Task: estimate the PBE result for Y2Lu2S5O (space group C2, no. 5).
Answer: mean electron mass 0.88 electron masses

Task: estimate the r²SCAN result for GeSnSi2O8 (space group Immm, no. 71).
Answer: mean electron mass 0.31 electron masses

Q: What does PBE give for RbKGeF6 (space group P3m1, no. 156)?
A: The mean electron mass is 0.67 electron masses.

Task: estimate the PBEsol+D3(BJ) result for InAlGa2O6 (space group R3, no. 146).
Answer: mean electron mass 0.22 electron masses

Task: estimate the rev-vdW-DF2 result for a freestanding sheet of MoSSe (space group Cm, no. 8) (layer count 2).
Answer: mean electron mass 0.63 electron masses

Task: estimate the PBEsol result for Ca3CdN2I2 (space group Cmm2, no. 35).
Answer: mean electron mass 0.41 electron masses

Q: What does LDA give for ScAlB2N4 (space group P3m1)?
A: The mean electron mass is 1.23 electron masses.

Q: What does LDA give for In4Al2B2SbAs7 (space group Amm2) (remark: doubtful: the gap is so narrow that the bands may be inverted)?
A: The mean electron mass is 0.04 electron masses.

Task: estimate the PBE+D3 result for SiCO4 (space group C222_1, no. 20).
Answer: mean electron mass 0.77 electron masses

Q: What does r²SCAN give for Al3InP2As2 (space group P1, no. 1)?
A: The mean electron mass is 0.35 electron masses.

Task: estimate the GLLB-SC result for a freestanding sheet of orthorhombic MoO3 (layer count 2).
Answer: mean electron mass 0.68 electron masses

Q: What does LDA give for ScInGaAl2N5 (space group Cm, no. 8)?
A: The mean electron mass is 0.32 electron masses.

Q: What does r²SCAN give for SrCaHfGeO6 (space group F-43m, no. 216)?
A: The mean electron mass is 0.89 electron masses.

Task: estimate the PBEsol result for HfSi2GeO8 (space group P-1, no. 2).
Answer: mean electron mass 0.47 electron masses

Q: What does r2SCAN+rVV10 give for Hf2S3Se (space group Cm, no. 8) (remark: doubtful)?
A: The mean electron mass is 0.54 electron masses.

Task: estimate the PBE result for Cs3SbAsI9 (space group P3m1, no. 156).
Answer: mean electron mass 0.31 electron masses

Q: What does TPSS give for a freestanding sheet of Sn3GeO4 (space group I4mm, no. 107) (layer count 2)?
A: The mean electron mass is 0.39 electron masses.

Task: estimate the r2SCAN+D3(BJ) result for chalcopyrite BeSnP2.
Answer: mean electron mass 0.33 electron masses

Q: What does PBE+D3(BJ) give for Bi2InSbSe6 (space group Cm)?
A: The mean electron mass is 0.23 electron masses.

Q: What does r²SCAN give for Sn3Si2GeO12 (space group P2)?
A: The mean electron mass is 0.48 electron masses.

Task: estimate the PBE result for BaSr2HfTi2O9 (space group P-3m1, no. 164).
Answer: mean electron mass 0.65 electron masses

Q: What does PBE give for Cs2NiPd2Se4 (space group Fmmm)?
A: The mean electron mass is 0.86 electron masses.

Task: estimate the PBE+D3(BJ) result for GaAlS3 (space group Cm).
Answer: mean electron mass 0.55 electron masses

Q: What does PBEsol give for NaLi2Rh3O6 (space group C2/m, no. 12) (remark: doubtful)?
A: The mean electron mass is 2.05 electron masses.